| Compound | Symmetry | Case | Functional | Result |
|---|---|---|---|---|
| La2AsSb | P4/mmm, no. 123 | - | DFT (r2SCAN) | density of electronic states g(E) within roughly 0.2 eV on either side of the Fermi level 0.054 states/eV per atom |
| CaLaAgGa | F-43m | on the lattice of CaLaCuGa | DFT (r2SCAN) | density of electronic states g(E) within roughly 0.2 eV on either side of the Fermi level 0.598 states/eV per atom; ⟨v_F⟩ 4.738 10⁵ m/s |
| InAu2Sb | R-3m, no. 166 | +1.6% strain applied along the [1-100] axis | mBEEF | density of electronic states g(E) within roughly 0.2 eV on either side of the Fermi level 0.429 states/eV per atom; ⟨v_F⟩ 11.25 10⁵ m/s; E_strained − E_unstrained 0.478 meV per atom; σ_uniaxial (tensile > 0) 0.486 GPa |
| LuAl2Si2 | P-3m1, no. 164 | (0001) plane strained biaxially by -1.6% | DFT (r2SCAN) | density of electronic states g(E) within roughly 0.2 eV on either side of the Fermi level 0.295 states/eV per atom; E_strained − E_unstrained 5.249 meV per atom; average in-plane stress (σ_xx + σ_yy)/2 (tensile > 0) -2.813 GPa |
| IrNi2MgB | P4/mmm, no. 123 | - | DFT (PBEsol) | density of electronic states g(E) within roughly 0.2 eV on either side of the Fermi level 0.206 states/eV per atom; isotropic shear modulus μ (Hill approximation) 93.91 GPa; isotropic Young's modulus in the Voigt–Reuss–Hill (VRH) scheme 242.0 GPa; elastic stiffness constant C11 353.4 GPa; elastic stiffness constant C12 90.08 GPa; elastic stiffness constant C13 85.92 GPa |
| SrAuZn2Ge | I4mm, no. 107 | - | WC | density of electronic states g(E) within roughly 0.2 eV on either side of the Fermi level 0.312 states/eV per atom |
| LaPtSn | P-6m2, no. 187 | (11-20) plane strained biaxially by -3.6% | HSEsol | density of electronic states g(E) within roughly 0.2 eV on either side of the Fermi level 0.289 states/eV per atom; ⟨v_F⟩ 6.440 10⁵ m/s; average in-plane stress (σ_xx + σ_yy)/2 (tensile > 0) -5.082 GPa |
| 1T-PtSe2 | - | +1% strain applied along the [11-20] axis | vdW-DF2 | density of electronic states g(E) within roughly 0.2 eV on either side of the Fermi level 0.105 states/eV per atom; E_strained − E_unstrained 0.773 meV per atom; σ_uniaxial (tensile > 0) 0.796 GPa |
| VW | Cmme, no. 67 | in the unit cell of TaW | LAK | density of electronic states g(E) within roughly 0.2 eV on either side of the Fermi level 1.063 states/eV per atom; ⟨v_F⟩ 3.557 10⁵ m/s |
| Ca4AuGa | P4/mmm | on the lattice of Sr4AuGa | DFT (r2SCAN) | density of electronic states g(E) within roughly 0.2 eV on either side of the Fermi level 0.701 states/eV per atom; directionally averaged bare plasma frequency 3.661 eV; in-plane Drude plasma frequency 3.943 eV; c-axis Drude plasma frequency 3.017 eV; ⟨ρλ⟩ (orientational average) 22.87 10⁻¹⁶ Ω m²; basal-plane ρλ 19.76 10⁻¹⁶ Ω m² |
| WP2 | C2/m, no. 12 | -1.5% strain applied along the [100] axis | hybrid DFT (HSE06) | density of electronic states g(E) within roughly 0.2 eV on either side of the Fermi level 0.161 states/eV per atom; E_strained − E_unstrained 4.503 meV per atom; σ_uniaxial (tensile > 0) -6.704 GPa |
| TaPt2 | I4/mmm | - | DFT (r2SCAN) | density of electronic states g(E) within roughly 0.2 eV on either side of the Fermi level 0.376 states/eV per atom; ⟨v_F⟩ 5.543 10⁵ m/s; directionally averaged bare plasma frequency 4.674 eV; in-plane Drude plasma frequency 4.817 eV; c-axis Drude plasma frequency 4.373 eV; ⟨ρλ⟩ (orientational average) 14.34 10⁻¹⁶ Ω m² |
| Ca3ZnAl3Sn2 | P-62m, no. 189 | - | r²SCAN+D3(BJ) | density of electronic states g(E) within roughly 0.2 eV on either side of the Fermi level 0.329 states/eV per atom |
| Ca6PtAg | Amm2, no. 38 | +0.75% strain applied along the [010] axis | TM | density of electronic states g(E) within roughly 0.2 eV on either side of the Fermi level 0.760 states/eV per atom |
| ZrWS4 | P2/m, no. 10 | - | HSE06+D3(BJ) | density of electronic states g(E) within roughly 0.2 eV on either side of the Fermi level 0.374 states/eV per atom; isotropic shear modulus μ (Hill approximation) 47.13 GPa; isotropic Young's modulus in the Voigt–Reuss–Hill (VRH) scheme 110.7 GPa; ν_H 0.174 |
| TiIrRuGe | I-4m2 | - | DFT (PBEsol) | density of electronic states g(E) within roughly 0.2 eV on either side of the Fermi level 0.310 states/eV per atom; ⟨v_F⟩ 5.881 10⁵ m/s |